DFT results

GGA-PBE predicts that a two-dimensional crystal of ScSbS₃ has an ionisation energy of 6.04 eV.
HSEsol gives a two-dimensional crystal of CrAsS₄ (isotropic in-plane strain of +2.25%) (remark: not the ground state) an ionisation energy of 6.95 eV.
LDA predicts that a sheet of WMoSe4 has an ionisation energy of 5.48 eV.
GGA-PBEsol gives a two-dimensional crystal of WMoS₄ (isotropic in-plane strain of +1.5%) an ionisation energy of 5.84 eV.
HSE06@PBE predicts that a two-dimensional crystal of GaSe has an ionisation energy of 6.29 eV.
optB86b-vdW gives a two-dimensional crystal of TiSnF₈ an ionisation energy of 10.85 eV.
revPBE predicts that a two-dimensional crystal of Sn₃SSe₅ (isotropic in-plane strain of +2%) (remark: doubtful) has an ionisation energy of 5.99 eV.
r²SCAN predicts that a two-dimensional crystal of Ge₂Sb₂S₅ has an ionisation energy of 5.54 eV.
HSE06@PBE gives a two-dimensional crystal of CdBr₂ an ionisation energy of 8.04 eV.
GGA-PBEsol gives a two-dimensional crystal of GeS (at the lattice parameters of GeSe) an ionisation energy of 5.10 eV.
GGA-PBEsol predicts that a two-dimensional crystal of Hf₄ZrSe₁₀ has an ionisation energy of 5.47 eV.
r²SCAN gives a two-dimensional crystal of MoTe₂ an ionisation energy of 5.03 eV.
HSE06@PBE gives a sheet of MoO3 (+1.2% biaxial strain in its plane) an ionisation energy of 9.66 eV.
PBEsol+D3(BJ) gives a two-dimensional crystal of Bi₂Se₂Te (isotropic in-plane strain of +1.5%) an ionisation energy of 5.90 eV.
HSE06@PBE gives a sheet of CdI2 an ionisation energy of 6.94 eV.
GGA-PBEsol gives a two-dimensional crystal of Sn₂STe (isotropic in-plane strain of +1%) an ionisation energy of 4.30 eV.